First-principles data

Crystal & Symmetry & Case & Functional & Remark & Result \\
\hline
HfTeSe & C2/m, #12 & - & rVV10 & without LO-TO splitting & ω_max(Γ) 193 cm-1 \\
Hf₂VIrO₈ & Cmm2, #35 & - & r2SCAN meta-GGA & - & average volume per atom 11.4 Å³ per atom \\
SrRuIrGa₂ & I-4m2, #119 & - & r2SCAN meta-GGA & - & density of electronic states g(E) within roughly 0.2 eV on either side of the Fermi level 0.650 states/eV per atom; intraband plasma frequency ωp (isotropic average) 3.691 eV; in-plane Drude plasma frequency 4.191 eV; c-axis Drude plasma frequency 2.397 eV; (ρλ)_avg over directions 16.11 10⁻¹⁶ Ω m²; in-plane ρ0 × λ (⊥ c) 12.82 10⁻¹⁶ Ω m² \\
Cd₃ZnS₂Se₂ & R3m, #160 & - & DFT (PBEsol) & - & heat of formation -0.63 eV per atom \\
BaCa₂S₃ & P-3m1, #164 & - & r2SCAN meta-GGA & - & effective mass of electrons 0.45 m₀ \\
B₅N₂As₂Sb & R3m, #160 & - & GFN1-xTB (tight binding) & - & frequency of the lowest Γ-point optical mode (negative values denote imaginary frequencies) 68.27 cm-1 \\
TaRu3Al2 & Cmmm & - & r2SCAN meta-GGA & - & heat of formation -0.77 eV per atom \\
Ga₂AlBP₄ & P3m1, #156 & +3% biaxial strain in the (10-10) plane, other dimensions held & PET-MAD-S 1.6 (machine-learned potential) & - & strain energy per atom 23.15 meV/atom; avg. in-plane stress (+ = tension) 6.335 GPa \\
MgNb₂Ru₃ & P4/mmm, #123 & - & mBEEF & - & calculated band-gap energy 0.00 eV \\
SrPt₂SiAl & I-4m2, #119 & - & r2SCAN meta-GGA & - & bulk resistivity at room temperature 18.3 micro-ohm cm \\
Sn₅Si₂C & P3m1, #156 & - & DFT (PBEsol) & without LO-TO splitting & ω_max(Γ) 681 cm-1 \\
CaAgSbO₄ & I-4, #82 & on the lattice of CaAgAsO4 & DFT (PBEsol) & without LO-TO splitting & ω_max(Γ) 720 cm-1 \\